{"formula": "vapor-phase elimination of atomic F from GaF2(OH) to give GaF(OH)", "xc": "ωB97M-V//ωB97X-D3(BJ)", "remark": "not checked against measurements", "bond dissociation energy at 0 K [eV]": 5.18}
{"formula": "gas-phase dissociation 2-C5F8 → C2F5 + CF3CC", "case": "parent molecule: octafluoro-2-pentyne", "xc": "PBE0-D3(BJ)//ωB97X-D3(BJ)", "remark": "not checked against measurements", "bond dissociation energy at 0 K [eV]": 5.15}
{"formula": "gas-phase dissociation SnCl4(py) → SnCl3(py) + Cl", "case": "py: pyridine", "xc": "r2SCAN-D4//ωB97X-D3(BJ)", "remark": "not checked against measurements", "bond dissociation energy at 0 K [eV]": 3.29}
{"formula": "vapor-phase elimination of atomic H from CH2FO to give HCOF", "case": "parent molecule: fluoromethoxy radical", "xc": "PBE0-D3(BJ)//ωB97X-D3(BJ)", "remark": "not checked against measurements", "bond dissociation energy at 0 K [eV]": 0.55}
{"formula": "gas-phase dissociation NiCpF → NiF + Cp", "xc": "ωB97M-V//ωB97X-D3(BJ)", "remark": "not checked against measurements", "bond dissociation energy at 0 K [eV]": 3.56}
{"formula": "cleavage of the SiF3–O2CH bond in gas-phase SiF3(O2CH)", "xc": "PBE0-D3(BJ)//ωB97X-D3(BJ)", "remark": "not checked against measurements", "bond dissociation energy at 0 K [eV]": 5.13}
{"formula": "gas-phase dissociation InH3(NMe3) → InH2(NMe3) + H", "xc": "ωB97M-V//ωB97X-D3(BJ)", "remark": "not checked against measurements", "bond dissociation energy at 0 K [eV]": 3.22}
{"formula": "gas-phase dissociation Zr(MeCp)2Me(OMe) → Zr(MeCp)Me(OMe) + MeCp", "xc": "r2SCAN-D4//ωB97X-D3(BJ)", "remark": "not checked against measurements", "bond dissociation energy at 0 K [eV]": 3.69}
{"formula": "gas-phase dissociation TeMe(NCO) → TeMe + NCO", "xc": "B2GP-PLYP-D3(BJ)//ωB97X-D3(BJ)", "remark": "not checked against measurements", "bond dissociation energy at 0 K [eV]": 2.65}
{"formula": "gas-phase dissociation Ru(Me-amd)(CO)2 → Ru(Me-amd)(CO) + CO", "case": "Me-amd: N,N'-dimethylacetamidinato", "xc": "B2GP-PLYP-D3(BJ)//ωB97X-D3(BJ)", "remark": "not checked against measurements", "bond dissociation energy at 0 K [eV]": 2.49}
{"formula": "gas-phase dissociation Ta(NEt)Cl3 → Ta(NEt)Cl2 + Cl", "xc": "B2GP-PLYP-D3(BJ)//ωB97X-D3(BJ)", "remark": "not checked against measurements", "bond dissociation energy at 0 K [eV]": 4.99}
{"formula": "the gas-phase dissociation AlH2Me → AlH2 + CH3", "xc": "ωB97M-V//ωB97X-D3(BJ)", "remark": "not checked against measurements", "bond dissociation energy at 0 K [eV]": 3.59}
{"formula": "gas-phase dissociation ScH(OMe)2 → Sc(OMe)2 + H", "xc": "PBE0-D3(BJ)//ωB97X-D3(BJ)", "remark": "not checked against measurements", "bond dissociation energy at 0 K [eV]": 2.91}
{"formula": "gas-phase dissociation SiPhCl3 → SiPhCl2 + Cl", "xc": "B2GP-PLYP-D3(BJ)//ωB97X-D3(BJ)", "remark": "not checked against measurements", "bond dissociation energy at 0 K [eV]": 4.68}
{"formula": "gas-phase dissociation TeH(SMe) → Te(SMe) + H", "xc": "r2SCAN-D4//ωB97X-D3(BJ)", "remark": "not checked against measurements", "bond dissociation energy at 0 K [eV]": 2.43}
{"formula": "gas-phase dissociation SnMe2(NMe2) → SnMe2 + NMe2", "xc": "PBE0-D3(BJ)//ωB97X-D3(BJ)", "remark": "not checked against measurements", "bond dissociation energy at 0 K [eV]": 1.56}
{"formula": "vapor-phase elimination of atomic F from ZrFCl3 to give ZrCl3", "xc": "r2SCAN-D4//ωB97X-D3(BJ)", "remark": "not checked against measurements", "bond dissociation energy at 0 K [eV]": 6.53}
{"formula": "gas-phase dissociation AlMeEt → AlEt + CH3", "xc": "ωB97M-V//ωB97X-D3(BJ)", "remark": "not checked against measurements", "bond dissociation energy at 0 K [eV]": 1.82}
{"formula": "the gas-phase dissociation Fe(CO)4(NH3) → Fe(CO)4 + NH3", "xc": "ωB97M-V//ωB97X-D3(BJ)", "remark": "not checked against measurements; the double hybrid and the other functionals disagree; a ground state's spin is unsure", "bond dissociation energy at 0 K [eV]": 0.88}
{"formula": "gas-phase dissociation SiCl3(OSiMe3) → SiCl3 + OSiMe3", "xc": "ωB97M-V//ωB97X-D3(BJ)", "remark": "not checked against measurements", "bond dissociation energy at 0 K [eV]": 5.92}
{"formula": "vapor-phase elimination of atomic I from TiCl3I to give TiCl3", "xc": "CCSD(T)//ωB97X-D3(BJ)", "remark": "not checked against measurements; some of this molecule's thresholds have a large triples correction", "bond dissociation energy at 0 K [eV]": 2.49}
{"formula": "vapor-phase elimination of atomic F from TiF3(OH) to give TiF2(OH)", "xc": "B2GP-PLYP-D3(BJ)//ωB97X-D3(BJ)", "remark": "not checked against measurements", "bond dissociation energy at 0 K [eV]": 5.73}
{"formula": "cleavage of the SnCl3–OH bond in gas-phase SnCl3(OH)", "xc": "ωB97M-V//ωB97X-D3(BJ)", "remark": "not checked against measurements", "bond dissociation energy at 0 K [eV]": 3.59}
{"formula": "vapor-phase elimination of atomic H from CF3CH2CHF2 to give CHF2CHCF3", "case": "parent molecule: 1,1,1,3,3-pentafluoropropane", "xc": "PBE0-D3(BJ)//ωB97X-D3(BJ)", "remark": "not checked against measurements", "bond dissociation energy at 0 K [eV]": 4.27}
{"formula": "vapor-phase elimination of atomic H from OsH3 to give OsH2", "xc": "CCSD(T)//ωB97X-D3(BJ)", "remark": "not checked against measurements", "bond dissociation energy at 0 K [eV]": 2.99}
{"formula": "the gas-phase dissociation GeCl3(NMe2) → GeCl2(NMe2) + Cl", "xc": "PBE0-D3(BJ)//ωB97X-D3(BJ)", "remark": "not checked against measurements", "bond dissociation energy at 0 K [eV]": 3.68}
{"formula": "gas-phase dissociation Al(MeCp)Me → Al(MeCp) + CH3", "xc": "CCSD(T)//ωB97X-D3(BJ)", "remark": "not checked against measurements", "bond dissociation energy at 0 K [eV]": 1.01}
{"formula": "the gas-phase dissociation SiMe3Et → SiMe3 + C2H5", "xc": "r2SCAN-D4//ωB97X-D3(BJ)", "remark": "not checked against measurements", "bond dissociation energy at 0 K [eV]": 3.40}
{"formula": "the gas-phase dissociation HfF2(NMe2) → HfF2 + NMe2", "xc": "ωB97M-V//ωB97X-D3(BJ)", "remark": "not checked against measurements; the spin-orbit correction may lower a closed shell slightly too much", "bond dissociation energy at 0 K [eV]": 3.80}
{"formula": "gas-phase dissociation NtBu → tBu + N", "case": "parent molecule: tert-butylnitrene", "xc": "CCSD(T)//ωB97X-D3(BJ)", "remark": "not checked against measurements", "bond dissociation energy at 0 K [eV]": 2.99}
{"formula": "the gas-phase dissociation Ti(O)H2 → Ti(O)H + H", "xc": "r2SCAN-D4//ωB97X-D3(BJ)", "remark": "not checked against measurements", "bond dissociation energy at 0 K [eV]": 2.74}
{"formula": "vapor-phase elimination of atomic I from CFI3 to give CFI2", "xc": "PBE0-D3(BJ)//ωB97X-D3(BJ)", "remark": "not checked against measurements", "bond dissociation energy at 0 K [eV]": 1.74}